First-principles data

- cubic BAs (space group F-43m), interstitial Cu: r²SCAN with HSE06 band edges + a hydrogenic model with r²SCAN's band mass (remark: a lower state may be missing; less sure for a partly filled d or f shell) transition level above valence band (+1/0) 1.78 eV, transition level below conduction band (+1/0) 0.05 eV
- MgO, point defect Coᵢ: r²SCAN with HSE06 band edges (remark: a lower state may be missing; less sure for a partly filled d or f shell; the host's gap may be too narrow) transition level above valence band (+2/+1) 2.60 eV, transition level below conduction band (+2/+1) 3.94 eV, transition level above valence band (+1/0) 4.95 eV, transition level below conduction band (+1/0) 1.59 eV, transition level above valence band (0/-1) 6.26 eV, transition level below conduction band (0/-1) 0.28 eV
- tetragonal PbTiO3 (space group P4mm), Na on Pb's site: r²SCAN with HSE06 band edges + a hydrogenic model with r²SCAN's band mass (remark: the host's gap is unsure; this method missed its lab check) transition level above valence band (0/-1) 0.01 eV, transition level below conduction band (0/-1) 3.05 eV
- α-Al₂O₃ (space group R3̄c), point defect S_O, total magnetization (μB): 1 for q = +3, 0 for q = +2, metastable minimum for q = +2: DD-r²SCAN (remark: it has rearranged away from the named sites; one charge is never the lowest (negative U)) transition level above valence band (+3/+2) 2.84 eV, transition level below conduction band (+3/+2) 7.31 eV